Calculated properties

Formula & Case & Functional & Remark & Result \\
\hline
reaction Ru(C2H5)Cp(CO)2* → Ru(C2H5)Cp(CO)* + CO* on Ru(0001) precovered with 10.1 O per nm² & 1.59 nm² cell & harmonic transition-state theory on optB88-vdW//rev-vdW-DF2 & the same calculation in rev-vdW-DF2 missed its lab check on clean surfaces' barriers; any barrier to entering the layer is left out; may be too fast, as any rise to the separated fragments isn't counted & log10 of the reactive sticking probability at 300 °C, assuming no blocking by the layer 0.0 \\
dissociation of adsorbed CH3OH into adsorbed CH3O and H on Br-precovered Mo(321) (6.3 Br atoms per nm²) & 1.11 nm² cell & harmonic transition-state theory on RPBE//rev-vdW-DF2 & any barrier to entering the layer is left out & log10 of the reactive sticking probability at 300 °C, assuming no blocking by the layer -7.9 \\
reaction Ir(CH2CHCHCH2)(Cp)* → Ir(CH2CHCCH2)(Cp)* + H* on Ir(111) precovered with 1.9 (Cp) per nm² & 1.61 nm² cell & harmonic transition-state theory on rev-vdW-DF2 & this method missed its lab check on clean surfaces' barriers; the layer has a lower arrangement that the search missed; any barrier to entering the layer is left out; may be too fast, as any rise to the separated fragments isn't counted & log10 of the reactive sticking probability at 300 °C, assuming no blocking by the layer 0.0 \\
H2O2* → OOH* + H* on EtCp-precovered Rh(111) (1.9 EtCp/nm²) & 1.57 nm² cell & harmonic transition-state theory on r2SCAN+rVV10//rev-vdW-DF2 & the same calculation in rev-vdW-DF2 missed its lab check on clean surfaces' barriers; any barrier to entering the layer is left out; the slab's lower magnetic state isn't used; may be too fast, as any rise to the separated fragments isn't counted; a reactant or product has no intact minimum & log10 of the reactive sticking probability at 300 °C, assuming no blocking by the layer -0.2 \\
surface reaction Si3H8_ad → SiH3SiHSiH3_ad + H_ad on Si-terminated MoSi2(112) (tetragonal phase) in the presence of 5.6 coadsorbed I per nm² & 1.24 nm² cell & harmonic transition-state theory on RPBE//rev-vdW-DF2 & the barrier may be far too high, as the path may not begin at the reactant's lowest pose; the surface itself rearranges; the layer rearranges into a higher form than its reference, and a lower one may exist; the search may have missed a lower arrangement of the layer & log10 of the reactive sticking probability at 300 °C, assuming no blocking by the layer -28.3 \\
reaction Ni(CH2CHCH2)(Cp)* → Ni(cyclo[CCHCHCHCH])(CH2CHCH2)* + H* on Al/Ni-terminated NiAl(110) precovered with 4.3 C2H5 per nm² & 0.94 nm² cell & harmonic transition-state theory on RPBE//rev-vdW-DF2 & the layer rearranges into a higher form than its reference, and a lower one may exist; may be too fast, as any rise to the separated fragments isn't counted & log10 of the reactive sticking probability at 300 °C, assuming no blocking by the layer -31.3 \\
surface reaction WOF4(ad) → WF4(ad) + O(ad) on the Si termination of tetragonal WSi2(112) in the presence of preadsorbed Si (14.5 atoms per nm²) & 1.24 nm² cell & harmonic transition-state theory on r2SCAN+rVV10//rev-vdW-DF2 & the same calculation in rev-vdW-DF2 missed its lab check on clean surfaces' barriers; the search may have missed a lower arrangement of the layer; only an estimate, as no saddle converged; may be too fast, as any rise to the separated fragments isn't counted & base-10 logarithm of the reactive sticking coefficient at 300 °C -0.6 \\